Relaxed structures from a DFT study of a Si vacancy near the interface of pseudomorphic Ge on Si(001)

They can include metastable forms and reference structures, such as a clean host or a free molecule. Learned potentials proposed many of the starting structures, and made any amorphous part.

A periodic cell (Ge120Si119, net moment 2 μB), relaxed in HSE06:
239
Lattice="12.174 0 0 0 12.174 0 0 0 33.8162" pbc="T T T"
Ge 7.913 0.608 0.698
Ge 11.565 1.827 0.698
Ge 3.044 3.044 0.698
Ge 6.696 4.261 0.698
Ge 10.348 5.479 0.698
Ge 1.826 6.697 0.698
Ge 5.478 7.913 0.698
Ge 9.13 9.131 0.698
Ge 0.609 10.349 0.698
Ge 4.261 11.566 0.698
Ge 0 0.001 2.165
Ge 3.653 1.218 2.165
Ge 7.305 2.434 2.165
Ge 10.957 3.653 2.165
Ge 2.434 4.871 2.165
Ge 6.087 6.087 2.165
Ge 9.739 7.305 2.165
Ge 1.217 8.523 2.165
Ge 4.869 9.74 2.165
Ge 8.522 10.957 2.165
Ge 1.827 0.61 3.626
Ge 5.479 1.826 3.626
Ge 9.131 3.043 3.626
Ge 0.609 4.262 3.627
Ge 4.261 5.479 3.626
Ge 7.913 6.696 3.627
Ge 11.565 7.915 3.626
Ge 3.043 9.132 3.627
Ge 6.696 10.348 3.626
Ge 10.348 11.566 3.627
Ge 6.087 -0.001 5.09
Ge 9.739 1.218 5.091
Ge 1.218 2.436 5.09
Ge 4.87 3.653 5.089
Ge 8.523 4.869 5.091
Ge -0.001 6.089 5.091
Ge 3.652 7.305 5.089
Ge 7.304 8.522 5.09
Ge 10.957 9.74 5.091
Ge 2.435 10.959 5.09
Ge 7.912 0.608 6.553
Ge 11.567 1.827 6.553
Ge 3.045 3.045 6.553
Ge 6.697 4.26 6.553
Ge 10.348 5.479 6.555
Ge 1.826 6.697 6.553
Ge 5.477 7.913 6.553
Ge 9.13 9.131 6.553
Ge 0.61 10.35 6.553
Ge 4.261 11.566 6.554
Ge 0.001 0.002 8.019
Ge 3.655 1.22 8.018
Ge 7.303 2.434 8.018
Ge 10.96 3.653 8.018
Ge 2.435 4.871 8.016
Ge 6.087 6.087 8.016
Ge 9.736 7.305 8.018
Ge 1.219 8.524 8.018
Ge 4.867 9.738 8.018
Ge 8.521 10.956 8.019
Ge 1.83 0.61 9.48
Ge 5.479 1.829 9.485
Ge 9.131 3.042 9.477
Ge 0.613 4.26 9.482
Ge 4.261 5.479 9.478
Ge 7.91 6.698 9.482
Ge 11.566 7.915 9.477
Ge 3.044 9.129 9.485
Ge 6.693 10.347 9.48
Ge 10.348 11.566 9.48
Ge 6.086 -0.001 10.946
Ge 9.741 1.219 10.943
Ge 1.226 2.434 10.948
Ge 4.868 3.658 10.948
Ge 8.52 4.868 10.939
Ge 0.003 6.09 10.939
Ge 3.654 7.3 10.948
Ge 7.297 8.523 10.948
Ge 10.955 9.739 10.943
Ge 2.437 10.959 10.946
Ge 7.912 0.611 12.404
Ge 11.57 1.824 12.405
Ge 3.049 3.041 12.42
Ge 6.692 4.275 12.409
Ge 10.348 5.479 12.395
Ge 1.83 6.684 12.408
Ge 5.474 7.917 12.419
Ge 9.127 9.134 12.404
Ge 0.61 10.347 12.404
Ge 4.261 11.566 12.415
Ge 3.664 1.214 13.889
Ge 7.294 2.441 13.859
Ge 10.962 3.659 13.857
Ge 2.429 4.86 13.886
Ge 6.093 6.099 13.887
Ge 9.734 7.299 13.857
Ge 1.228 8.517 13.859
Ge 4.859 9.744 13.889
Ge 8.522 10.961 13.869
Ge 0 12.171 13.869
Ge 1.825 0.6 15.341
Ge 9.122 3.07 15.299
Ge 0.599 4.239 15.348
Ge 4.261 5.479 15.339
Ge 7.924 6.72 15.349
Ge 11.574 7.888 15.299
Ge 6.699 10.357 15.341
Ge 10.348 11.566 15.333
Ge 5.495 1.824 15.353
Ge 3.028 9.134 15.352
Ge 9.719 1.249 16.756
Ge 1.189 2.4 16.823
Ge 4.855 3.646 16.806
Ge 8.517 4.874 16.793
Ge 0.005 6.083 16.793
Ge 3.667 7.312 16.806
Ge 7.334 8.559 16.825
Ge 10.977 9.709 16.756
Ge 2.417 10.963 16.83
Ge 6.107 12.168 16.831
Si 7.968 0.606 18.23
Si 11.506 1.779 18.227
Si 3.018 3.026 18.21
Si 6.688 4.261 18.199
Si 10.348 5.479 18.194
Si 1.834 6.697 18.199
Si 5.504 7.932 18.211
Si 9.191 9.181 18.23
Si 0.555 10.351 18.228
Si 4.262 11.566 18.222
Si 7.266 2.425 19.548
Si 10.927 3.641 19.544
Si 9.768 7.316 19.545
Si 1.255 8.533 19.548
Si 3.533 1.177 19.567
Si 2.424 4.864 19.552
Si 6.098 6.094 19.552
Si 4.989 9.781 19.568
Si 8.894 11.089 19.605
Si 11.806 12.045 19.6
Si 1.613 0.532 20.888
Si 5.413 1.804 20.898
Si 9.099 3.038 20.908
Si 0.589 4.246 20.9
Si 4.261 5.479 20.9
Si 7.933 6.712 20.901
Si 11.596 7.92 20.908
Si 3.108 9.153 20.898
Si 6.909 10.425 20.889
Si 6.106 0.004 22.248
Si 9.726 1.21 22.23
Si 1.184 2.409 22.248
Si 7.336 8.548 22.249
Si 10.965 9.744 22.232
Si 2.414 10.954 22.247
Si 4.858 3.647 22.253
Si 8.517 4.879 22.258
Si 0.003 6.079 22.259
Si 3.662 7.311 22.253
Si 7.922 0.616 23.606
Si 11.538 1.813 23.602
Si 3.027 3.029 23.596
Si 6.691 4.26 23.607
Si 10.347 5.479 23.613
Si 1.83 6.697 23.607
Si 5.493 7.928 23.596
Si 9.155 9.142 23.605
Si 0.597 10.342 23.605
Si 4.26 11.566 23.587
Si 3.656 1.214 24.956
Si 7.308 2.441 24.969
Si 10.948 3.648 24.967
Si 2.43 4.862 24.957
Si 6.09 6.095 24.957
Si 9.746 7.308 24.968
Si 1.212 8.517 24.968
Si 4.865 9.744 24.956
Si 8.525 10.961 24.961
Si 12.169 12.171 24.961
Si 1.826 0.606 26.314
Si 5.477 1.827 26.32
Si 9.129 3.046 26.329
Si 0.606 4.259 26.32
Si 4.26 5.479 26.312
Si 7.914 6.697 26.321
Si 11.566 7.911 26.329
Si 3.043 9.13 26.319
Si 6.694 10.351 26.314
Si 10.347 11.566 26.324
Si 6.087 0.001 27.677
Si 9.74 1.218 27.683
Si 1.22 2.433 27.675
Si 4.87 3.655 27.676
Si 8.521 4.873 27.683
Si 0 6.084 27.683
Si 3.651 7.302 27.675
Si 7.301 8.524 27.675
Si 10.955 9.74 27.683
Si 2.434 10.956 27.677
Si 7.912 0.609 29.037
Si 11.568 1.827 29.037
Si 3.044 3.045 29.035
Si 6.694 4.262 29.038
Si 10.348 5.479 29.04
Si 1.827 6.695 29.037
Si 5.477 7.912 29.035
Si 9.127 9.131 29.037
Si 0.609 10.349 29.037
Si 4.26 11.566 29.035
Si 0.001 0.001 30.396
Si 3.653 1.219 30.393
Si 7.304 2.435 30.395
Si 10.957 3.652 30.396
Si 2.435 4.87 30.396
Si 6.086 6.088 30.395
Si 9.738 7.306 30.396
Si 1.217 8.522 30.395
Si 4.868 9.739 30.393
Si 8.52 10.957 30.396
Si 1.827 0.61 31.753
Si 5.478 1.826 31.754
Si 9.131 3.043 31.754
Si 0.609 4.262 31.755
Si 4.261 5.479 31.755
Si 7.912 6.696 31.755
Si 11.565 7.914 31.754
Si 3.043 9.131 31.754
Si 6.694 10.347 31.753
Si 10.348 11.566 31.754
Si 6.086 0 33.108
Si 9.739 1.218 33.108
Si 1.218 2.436 33.108
Si 4.87 3.652 33.108
Si 8.522 4.87 33.108
Si 0 6.088 33.108
Si 3.652 7.305 33.108
Si 7.304 8.522 33.108
Si 10.957 9.74 33.108
Si 2.435 10.958 33.108

A periodic cell (Ge120Si119, charge -1, net moment 1 μB), relaxed in HSE06:
239
Lattice="12.174 0 0 0 12.174 0 0 0 33.8162" pbc="T T T"
Ge 7.905 0.6 0.689
Ge 11.56 1.817 0.691
Ge 3.038 3.035 0.688
Ge 6.688 4.252 0.688
Ge 10.343 5.47 0.69
Ge 1.822 6.687 0.688
Ge 5.471 7.904 0.686
Ge 9.123 9.122 0.688
Ge 0.603 10.338 0.688
Ge 4.252 11.554 0.683
Ge 3.65 1.209 2.157
Ge 7.301 2.429 2.16
Ge 10.956 3.647 2.162
Ge 2.434 4.864 2.159
Ge 6.084 6.081 2.159
Ge 9.738 7.299 2.16
Ge 1.218 8.516 2.16
Ge 4.868 9.733 2.157
Ge 8.52 10.951 2.16
Ge -0.001 12.167 2.16
Ge 1.825 0.608 3.626
Ge 5.475 1.824 3.624
Ge 9.128 3.042 3.625
Ge 0.609 4.26 3.626
Ge 4.259 5.477 3.625
Ge 7.911 6.694 3.624
Ge 11.565 7.912 3.625
Ge 3.043 9.131 3.626
Ge 6.693 10.347 3.624
Ge 10.346 11.564 3.625
Ge 6.089 0.002 5.093
Ge 9.743 1.22 5.094
Ge 1.222 2.437 5.095
Ge 4.871 3.653 5.093
Ge 8.523 4.871 5.093
Ge 0.004 6.089 5.094
Ge 3.655 7.306 5.093
Ge 7.306 8.523 5.092
Ge 10.96 9.741 5.093
Ge 2.44 10.961 5.096
Ge 7.916 0.617 6.56
Ge 11.569 1.832 6.561
Ge 3.047 3.05 6.564
Ge 6.697 4.268 6.561
Ge 10.351 5.483 6.559
Ge 1.83 6.702 6.562
Ge 5.48 7.92 6.561
Ge 9.132 9.137 6.557
Ge 0.613 10.354 6.56
Ge 4.265 11.576 6.565
Ge 0.011 0.009 8.028
Ge 3.665 1.232 8.037
Ge 7.312 2.446 8.03
Ge 10.965 3.662 8.03
Ge 2.442 4.879 8.033
Ge 6.091 6.097 8.031
Ge 9.744 7.313 8.024
Ge 1.226 8.531 8.03
Ge 4.876 9.748 8.03
Ge 8.529 10.966 8.025
Ge 1.837 0.62 9.498
Ge 5.491 1.851 9.507
Ge 9.138 3.059 9.496
Ge 0.616 4.273 9.5
Ge 4.267 5.494 9.503
Ge 7.92 6.71 9.494
Ge 11.569 7.926 9.49
Ge 3.051 9.143 9.5
Ge 6.703 10.364 9.493
Ge 10.356 11.579 9.491
Ge 6.101 0.017 10.964
Ge 9.753 1.233 10.959
Ge 1.233 2.447 10.966
Ge 4.893 3.684 10.982
Ge 8.534 4.889 10.965
Ge 0.004 6.105 10.962
Ge 3.658 7.321 10.975
Ge 7.317 8.541 10.959
Ge 10.967 9.755 10.957
Ge 2.45 10.97 10.97
Ge 7.928 0.63 12.428
Ge 11.577 1.842 12.428
Ge 3.062 3.059 12.433
Ge 10.355 5.503 12.436
Ge 1.821 6.718 12.434
Ge 5.496 7.936 12.43
Ge 9.142 9.156 12.426
Ge 0.616 10.367 12.427
Ge 4.28 11.582 12.437
Ge 6.721 4.306 12.457
Ge 0.008 0.017 13.898
Ge 3.674 1.233 13.905
Ge 7.324 2.458 13.896
Ge 10.968 3.671 13.892
Ge 2.436 4.886 13.89
Ge 6.13 6.15 13.932
Ge 9.752 7.338 13.901
Ge 1.218 8.548 13.904
Ge 4.898 9.757 13.905
Ge 8.544 10.982 13.898
Ge 4.27 5.509 15.334
Ge 3.059 9.152 15.349
Ge 1.838 0.624 15.357
Ge 5.509 1.839 15.367
Ge 9.147 3.067 15.363
Ge 0.616 4.262 15.365
Ge 7.954 6.8 15.425
Ge 11.563 7.953 15.38
Ge 6.731 10.372 15.374
Ge 10.36 11.592 15.375
Ge 6.135 0.016 16.847
Ge 9.752 1.246 16.847
Ge 1.192 2.42 16.844
Ge 4.858 3.678 16.792
Ge 8.533 4.909 16.813
Ge 0.014 6.106 16.812
Ge 3.686 7.331 16.809
Ge 2.453 10.972 16.819
Ge 10.976 9.785 16.872
Ge 7.408 8.658 16.953
Si 3.041 3.045 18.203
Si 6.673 4.319 18.183
Si 10.356 5.515 18.219
Si 1.854 6.708 18.206
Si 5.511 7.963 18.222
Si 4.285 11.583 18.208
Si 7.948 0.643 18.288
Si 11.571 1.75 18.296
Si 0.639 10.39 18.253
Si 9.228 9.369 18.456
Si 3.637 1.215 19.55
Si 7.257 2.502 19.524
Si 10.937 3.647 19.548
Si 2.431 4.869 19.551
Si 6.089 6.122 19.559
Si 9.776 7.361 19.586
Si 1.245 8.525 19.555
Si 4.917 9.78 19.571
Si 12.04 12.052 19.716
Si 8.732 11.313 19.966
Si 1.796 0.564 20.869
Si 5.461 1.826 20.901
Si 9.093 3.014 20.879
Si 0.598 4.241 20.897
Si 4.259 5.48 20.902
Si 7.929 6.708 20.905
Si 11.603 7.934 20.946
Si 3.075 9.14 20.911
Si 6.749 10.406 20.94
Si 9.551 0.915 21.887
Si 10.96 9.9 22.055
Si 1.173 2.377 22.219
Si 8.508 4.851 22.245
Si 4.836 3.641 22.252
Si 0.006 6.068 22.252
Si 3.657 7.302 22.259
Si 7.325 8.539 22.263
Si 2.413 10.944 22.262
Si 6.016 12.172 22.288
Si 11.427 1.634 23.38
Si 9.213 9.156 23.518
Si 7.893 0.577 23.55
Si 2.996 3.01 23.592
Si 6.675 4.246 23.598
Si 10.34 5.446 23.59
Si 1.827 6.672 23.607
Si 5.489 7.907 23.604
Si 0.559 10.297 23.55
Si 4.211 11.547 23.629
Si 10.905 3.52 24.827
Si 7.299 2.406 24.926
Si 9.74 7.306 24.914
Si 1.201 8.503 24.939
Si 8.518 10.928 24.913
Si 12.135 12.131 24.891
Si 3.619 1.204 24.966
Si 2.416 4.836 24.952
Si 6.077 6.073 24.957
Si 4.858 9.722 24.965
Si 0.554 4.182 26.237
Si 1.774 0.588 26.282
Si 5.47 1.801 26.294
Si 9.121 3.01 26.281
Si 4.246 5.452 26.307
Si 7.918 6.687 26.29
Si 11.553 7.886 26.295
Si 3.024 9.107 26.305
Si 6.7 10.328 26.295
Si 10.33 11.54 26.284
Si 8.521 4.848 27.64
Si 12.145 6.029 27.618
Si 2.407 10.94 27.648
Si 9.727 1.19 27.651
Si 1.19 2.408 27.651
Si 4.866 3.627 27.659
Si 3.635 7.28 27.662
Si 7.297 8.502 27.658
Si 10.942 9.717 27.651
Si 6.08 12.152 27.655
Si 7.903 0.591 29.018
Si 11.546 1.805 29.019
Si 3.027 3.02 29.005
Si 6.695 4.242 29.01
Si 10.336 5.454 29.012
Si 1.798 6.653 28.995
Si 5.467 7.893 29.015
Si 9.121 9.112 29.019
Si 0.59 10.326 29.015
Si 4.243 11.548 29.005
Si 3.64 1.199 30.371
Si 7.299 2.42 30.377
Si 10.945 3.633 30.379
Si 2.424 4.846 30.371
Si 6.083 6.068 30.374
Si 9.732 7.284 30.374
Si 1.2 8.489 30.361
Si 4.856 9.723 30.37
Si 8.512 10.94 30.379
Si 12.162 12.154 30.378
Si 1.816 0.593 31.737
Si 5.468 1.813 31.734
Si 9.121 3.03 31.743
Si 0.6 4.244 31.738
Si 4.252 5.461 31.732
Si 7.906 6.681 31.738
Si 11.556 7.896 31.738
Si 3.028 9.107 31.727
Si 6.682 10.335 31.735
Si 10.337 11.551 31.742
Si 9.733 1.205 33.099
Si 1.211 2.42 33.096
Si 4.863 3.64 33.093
Si 8.516 4.859 33.098
Si 12.169 6.073 33.096
Si 3.646 7.29 33.09
Si 7.297 8.51 33.093
Si 10.95 9.725 33.096
Si 2.426 10.938 33.089
Si 6.079 12.163 33.093

A periodic cell (Ge120Si119, charge -2), relaxed in HSE06:
239
Lattice="12.174 0 0 0 12.174 0 0 0 33.8162" pbc="T T T"
Ge 7.915 0.598 0.689
Ge 11.568 1.816 0.688
Ge 3.046 3.032 0.687
Ge 6.699 4.251 0.688
Ge 10.356 5.466 0.685
Ge 1.832 6.684 0.684
Ge 5.483 7.902 0.685
Ge 9.136 9.117 0.686
Ge 0.611 10.335 0.684
Ge 4.261 11.552 0.684
Ge 3.653 1.207 2.157
Ge 7.306 2.427 2.16
Ge 10.959 3.644 2.16
Ge 2.437 4.862 2.158
Ge 6.089 6.08 2.158
Ge 9.744 7.294 2.157
Ge 1.221 8.513 2.156
Ge 4.872 9.731 2.157
Ge 8.524 10.947 2.157
Ge 0.002 12.164 2.156
Ge 1.824 0.609 3.624
Ge 5.476 1.827 3.623
Ge 9.129 3.046 3.625
Ge 0.608 4.263 3.625
Ge 4.26 5.48 3.624
Ge 7.913 6.697 3.622
Ge 11.566 7.914 3.622
Ge 3.044 9.132 3.623
Ge 6.695 10.35 3.623
Ge 10.347 11.567 3.623
Ge 6.086 0.005 5.092
Ge 9.738 1.222 5.093
Ge 1.215 2.439 5.093
Ge 4.867 3.657 5.093
Ge 8.518 4.874 5.093
Ge 12.171 6.091 5.094
Ge 3.65 7.309 5.092
Ge 7.303 8.526 5.091
Ge 10.956 9.743 5.09
Ge 2.435 10.961 5.093
Ge 7.908 0.625 6.561
Ge 11.56 1.842 6.561
Ge 3.038 3.058 6.561
Ge 6.689 4.276 6.562
Ge 10.339 5.494 6.561
Ge 1.821 6.709 6.559
Ge 5.473 7.927 6.559
Ge 9.126 9.145 6.558
Ge 0.604 10.361 6.558
Ge 4.258 11.582 6.561
Ge 12.169 0.016 8.026
Ge 3.65 1.237 8.031
Ge 7.3 2.454 8.031
Ge 10.948 3.671 8.03
Ge 2.427 4.886 8.03
Ge 6.078 6.105 8.031
Ge 9.727 7.323 8.03
Ge 1.211 8.537 8.027
Ge 4.865 9.757 8.027
Ge 8.517 10.973 8.027
Ge 1.819 0.634 9.493
Ge 5.472 1.857 9.503
Ge 9.121 3.075 9.501
Ge 0.596 4.29 9.498
Ge 4.249 5.504 9.499
Ge 7.898 6.727 9.502
Ge 11.554 7.939 9.493
Ge 3.034 9.156 9.493
Ge 6.688 10.374 9.495
Ge 10.34 11.593 9.494
Ge 6.081 0.028 10.964
Ge 9.73 1.247 10.963
Ge 1.205 2.462 10.959
Ge 4.866 3.688 10.974
Ge 8.512 4.906 10.972
Ge 12.159 6.12 10.967
Ge 3.637 7.335 10.966
Ge 7.286 8.555 10.975
Ge 10.946 9.767 10.961
Ge 2.425 10.983 10.962
Ge 7.903 0.648 12.432
Ge 11.554 1.862 12.431
Ge 3.028 3.077 12.425
Ge 6.688 4.316 12.449
Ge 10.334 5.525 12.443
Ge 1.806 6.743 12.435
Ge 5.45 7.956 12.443
Ge 9.119 9.17 12.431
Ge 0.594 10.386 12.429
Ge 4.252 11.595 12.428
Ge 12.153 0.035 13.899
Ge 3.637 1.249 13.887
Ge 7.297 2.479 13.9
Ge 10.944 3.691 13.898
Ge 2.421 4.911 13.884
Ge 6.086 6.152 13.924
Ge 9.729 7.359 13.915
Ge 1.193 8.571 13.91
Ge 4.83 9.778 13.921
Ge 8.512 10.997 13.9
Ge 5.46 1.865 15.347
Ge 1.813 0.643 15.355
Ge 9.122 3.086 15.37
Ge 0.599 4.309 15.354
Ge 4.238 5.527 15.353
Ge 7.91 6.786 15.403
Ge 11.542 7.992 15.392
Ge 2.99 9.201 15.402
Ge 6.681 10.38 15.354
Ge 10.328 11.617 15.375
Ge 6.068 0.032 16.803
Ge 1.204 2.473 16.809
Ge 4.858 3.696 16.81
Ge 8.518 4.929 16.828
Ge 12.16 6.14 16.819
Ge 3.629 7.351 16.828
Ge 9.722 1.264 16.852
Ge 7.331 8.629 16.899
Ge 10.926 9.817 16.886
Ge 2.342 11.023 16.897
Si 7.877 0.623 18.231
Si 11.573 1.877 18.236
Si 3.033 3.079 18.212
Si 6.686 4.293 18.213
Si 10.338 5.56 18.237
Si 1.795 6.763 18.24
Si 5.468 7.948 18.221
Si 4.244 11.595 18.211
Si 9.124 9.32 18.373
Si 0.49 10.507 18.37
Si 7.322 2.47 19.548
Si 3.657 1.246 19.56
Si 10.921 3.702 19.553
Si 2.412 4.908 19.565
Si 6.086 6.113 19.561
Si 9.729 7.395 19.591
Si 1.157 8.6 19.594
Si 4.848 9.762 19.564
Si 11.959 0.16 19.804
Si 8.6 11.2 19.806
Si 1.815 0.654 20.892
Si 5.505 1.81 20.903
Si 9.232 2.756 20.898
Si 0.58 4.302 20.915
Si 4.26 5.481 20.91
Si 7.94 6.631 20.92
Si 3.021 9.158 20.92
Si 6.694 10.341 20.896
Si 11.498 8.093 20.985
Si 10.038 0.322 21.598
Si 4.886 3.636 22.25
Si 8.583 4.704 22.187
Si 12.142 6.165 22.249
Si 1.214 2.453 22.272
Si 3.647 7.312 22.258
Si 7.328 8.494 22.254
Si 10.849 10.043 22.273
Si 2.402 10.984 22.267
Si 6.093 12.14 22.275
Si 8.115 0.466 23.374
Si 11.486 1.601 23.373
Si 3.059 3.031 23.604
Si 6.749 4.196 23.575
Si 10.352 5.402 23.578
Si 1.823 6.681 23.607
Si 5.496 7.886 23.601
Si 9.162 9.094 23.615
Si 0.586 10.322 23.621
Si 4.253 11.548 23.606
Si 7.409 2.295 24.813
Si 10.96 3.484 24.811
Si 6.113 6.033 24.931
Si 9.744 7.237 24.936
Si 8.512 10.918 24.939
Si 0.027 12.166 24.945
Si 3.665 1.198 24.96
Si 2.441 4.845 24.952
Si 1.225 8.5 24.96
Si 4.875 9.714 24.958
Si 5.556 1.773 26.236
Si 9.154 2.979 26.242
Si 0.583 4.171 26.235
Si 1.84 0.584 26.317
Si 4.281 5.442 26.296
Si 7.923 6.654 26.304
Si 11.566 7.864 26.297
Si 3.053 9.098 26.314
Si 6.704 10.319 26.313
Si 10.359 11.53 26.28
Si 9.752 1.179 27.643
Si 4.914 3.597 27.62
Si 8.539 4.806 27.626
Si -0.001 6.013 27.619
Si 10.961 9.705 27.647
Si 1.228 2.408 27.659
Si 3.671 7.266 27.661
Si 7.311 8.485 27.66
Si 2.447 10.928 27.668
Si 6.098 12.147 27.659
Si 7.927 0.582 29.013
Si 11.572 1.795 29.012
Si 3.074 3.012 28.993
Si 6.716 4.223 29.002
Si 10.354 5.434 28.998
Si 1.827 6.643 28.991
Si 5.49 7.881 29.025
Si 9.139 9.1 29.014
Si 0.612 10.313 29.012
Si 4.272 11.542 29.022
Si 3.659 1.195 30.376
Si 7.314 2.406 30.376
Si 10.965 3.621 30.374
Si 2.456 4.835 30.363
Si 6.103 6.05 30.371
Si 9.748 7.267 30.363
Si 1.223 8.479 30.359
Si 4.881 9.714 30.378
Si 8.53 10.929 30.375
Si 0.006 12.144 30.373
Si 1.829 0.588 31.735
Si 5.484 1.806 31.738
Si 9.137 3.022 31.739
Si 0.623 4.235 31.727
Si 4.272 5.455 31.733
Si 7.924 6.67 31.734
Si 11.572 7.884 31.729
Si 3.046 9.103 31.727
Si 6.704 10.327 31.74
Si 10.353 11.543 31.738
Si 9.744 1.198 33.096
Si 1.222 2.415 33.093
Si 4.875 3.634 33.096
Si 8.53 4.85 33.096
Si 0.011 6.064 33.088
Si 3.661 7.285 33.089
Si 7.313 8.5 33.092
Si 10.963 9.715 33.089
Si 2.438 10.934 33.087
Si 6.091 12.156 33.095
